Computed values

half-Heusler MgAuSn by r²SCAN => line resistivity at 8 nm linewidth and 300 K (square cross-section, r2SCAN) 19.9 μΩ·cm
Lu$_{2}$BC$_{2}$ (I4/mmm, No. 139) by r²SCAN => line resistivity at 8 nm linewidth and 300 K (square cross-section, r2SCAN) 19.0 μΩ·cm
K$_{2}$Na$_{2}$Ta$_{3}$WO$_{12}$ (R3m, No. 160) by r²SCAN => line resistivity at 8 nm linewidth and 300 K (square cross-section, r2SCAN) 70.1 μΩ·cm
Ta2MoTc2 (Cmmm) by r²SCAN => line resistivity at 8 nm linewidth and 300 K (square cross-section, r2SCAN) 18.7 μΩ·cm
CaMgZn$_{4}$Al$_{4}$Ge$_{4}$ (P-3m1, No. 164) by r²SCAN => line resistivity at 8 nm linewidth and 300 K (square cross-section, r2SCAN) 29.5 μΩ·cm
RuOs (Pmma, No. 51) by r²SCAN => line resistivity at 8 nm linewidth and 300 K (square cross-section, r2SCAN) 11.9 μΩ·cm
ScTi$_{2}$VB$_{8}$ (Fmmm, No. 69) by r²SCAN => line resistivity at 8 nm linewidth and 300 K (square cross-section, r2SCAN) 33.4 μΩ·cm
K$_{2}$Na$_{5}$F (P-3m1, No. 164) by r²SCAN => line resistivity at 8 nm linewidth and 300 K (square cross-section, r2SCAN) 15.2 μΩ·cm
Sc$_{3}$P$_{2}$S (Immm, No. 71) by r²SCAN => line resistivity at 8 nm linewidth and 300 K (square cross-section, r2SCAN) 26.2 μΩ·cm
Hf$_{4}$Si$_{3}$AsTe$_{4}$ (P-42m, No. 111) by r²SCAN => line resistivity at 8 nm linewidth and 300 K (square cross-section, r2SCAN) 25.5 μΩ·cm
LiAu$_{4}$ (I4/m, No. 87) by r²SCAN => line resistivity at 8 nm linewidth and 300 K (square cross-section, r2SCAN) 22.4 μΩ·cm
Ti$_{5}$B$_{4}$C$_{3}$ (P-3m1, No. 164) by r²SCAN => line resistivity at 8 nm linewidth and 300 K (square cross-section, r2SCAN) 40.8 μΩ·cm